{"formula": "SrCaF4", "sg": "R-3m", "xc": "DFT (PBE)", "electron effective mass [m_e]": 0.54}
{"formula": "zircon-type ScPO4", "sg": "I41/amd", "case": "+1% biaxial strain in the (001) plane, other dimensions held", "xc": "DFT (PBEsol)", "remark": "doubtful", "electron effective mass [m_e]": 4.13}
{"formula": "scheelite-type zirconium silicate", "case": "-1% equibiaxial strain in (100)", "xc": "DFT (PBEsol)", "remark": "doubtful", "electron effective mass [m_e]": 3.42}
{"formula": "Sc₂AlN₃", "sg": "Immm", "xc": "optB88-vdW", "electron effective mass [m_e]": 0.33}
{"formula": "NaScHf2O6", "sg": "I-42m", "case": "at 8 GPa", "xc": "DFT (PBE)", "remark": "doubtful", "electron effective mass [m_e]": 3.93}
{"formula": "HZO", "sg": "P4̄m2", "case": "uniaxial strain ∥ [110]: +1%", "xc": "DFT (PBE)", "electron effective mass [m_e]": 0.87}
{"formula": "Na2La2Si3O10", "sg": "I4/mmm", "case": "-2.4% biaxial strain in the (001) plane", "xc": "DFT (PBEsol)", "electron effective mass [m_e]": 1.17}
{"formula": "Al2Ga4P3As3", "sg": "P1", "case": "-3% uniaxial strain along [010], other dimensions held", "xc": "r2SCAN+D3(BJ)-ATM", "electron effective mass [m_e]": 0.38}
{"formula": "CdSeMoO₆", "case": "two-dimensional crystal, -1.5% in-plane biaxial strain", "xc": "rSCAN", "electron effective mass [m_e]": 1.76}
{"formula": "Li₂GeTeO₆", "sg": "R3", "case": "using the Li₂ZrTeO₆ cell parameters", "xc": "DFT (PBE)", "electron effective mass [m_e]": 0.56}
{"formula": "Nb2O5", "sg": "I4/mmm", "case": "at 1.5 GPa", "experimental value": "Nb2O5 (phase not stated) at ambient pressure: electron mass = 3 m_e (density-of-states)", "xc": "DFT (PBE)", "remark": "doubtful", "electron effective mass [m_e]": 0.38}
{"formula": "hexagonal yttrium oxysulphide", "sg": "P3̄m1", "case": "+2% (112̄0) biaxial strain, out-of-plane dimension fixed", "xc": "DFT (PBE)", "electron effective mass [m_e]": 0.69}